Calculated properties

HSE06@PBE gives orthorhombic Zr2SnCaO6 in Pmm2, no. 25 a calculated electronic band gap of 4.02 eV.
PBE gives orthorhombic VMoTi2Si4 in Pmm2, no. 25 a cell volume per atom of 14.5 Å3/atom.
r2SCAN predicts that rhombohedral Al3Sc4N7 in R-3m, no. 166 (-1.5% isotropic strain within the (0001) plane) has a directional harmonic mean hole mass ⟨1/mh*⟩⁻¹ of 0.463 m_0, a strain energy per atom of 8.661 meV/atom and an average in-plane normal stress (+ tensile, − compressive) of -9.085 GPa.
WC gives L12 Co3Ti (remark: doubtful; without LO-TO splitting) a top zone-centre optical mode of 287 cm-1.
BLYP predicts that orthorhombic Zr2MgO5 in Cmcm, no. 63 (at 5 GPa) has a directional harmonic mean hole mass ⟨1/mh*⟩⁻¹ of 1.273 m_0.
r2SCAN+D3(BJ)-ATM gives monoclinic VLaS4 in P2/m, no. 10 (remark: doubtful: it includes the strain energy of another functional's geometry) a ΔEf of -1.44 eV per atom.
PET-OMAD-S (machine-learned potential) predicts that tetragonal Sn4C3Ge in P-4m2, no. 115 has a cell volume per atom of 18.6 Å3/atom.
rev-vdW-DF2 predicts that monoclinic MoW3Se4Te4 in Pm, no. 6 has a ΔEf of -0.33 eV per atom.
AM05 predicts that rhombohedral Fe2RuBiO6 in R3, no. 146 (+1% isotropic strain within the (0001) plane) has a total magnetic moment per atom of 0.10 Bohr magnetons per atom.
PBEsol predicts that tetragonal ordered Sn0.1Si0.4Ge0.5 in I-4, no. 82 (+1.6% axial strain along [001] at fixed cross-section) has an electron effective mass of 0.26 m_0.
PBE gives WSiC2 in P3m1 a mass per unit volume of 8.362 g cm⁻³, a mean NN distance of 1.947 Å, a lattice parameter a of 3.116 Å, a c of 11.14 Å and a mean bond length between the W site and its 4 nearest neighbours of 2.050 Å.
PBE predicts that rhombohedral ordered Sn0.2Ge0.4Si0.4 in R3m, no. 160 (-1.2% isotropic strain within the (0001) plane) has a density of states within about 0.2 eV of the Fermi energy of 0.180 states/eV per atom, a strain energy per atom of 2.980 meV/atom and an average in-plane normal stress (+ tensile, − compressive) of -1.505 GPa.